Calculated properties

| Compound | Symmetry | Case | Theory | Remark | Excess energy of the island bounded by A steps over that bounded by B steps [meV] | Island energy difference ΔE (A-type minus B-type steps) normalized by the perimeter in atomic spacings [meV] |
|---|---|---|---|---|---|---|
| Ti | P6_3/mmc, No. 194 | 10-atom titanium nanoislands of triangular shape supported on the (0001)-oriented surface, unreconstructed, one layer high on the crystal's own sites, 6×6 cell, one bounded by A steps (square microfacets) and one by B steps (triangular microfacets) | RPBE on rescaled PBEsol geometries | not checked against measurements; includes the corners and the periodic images | 190 | 14.1 |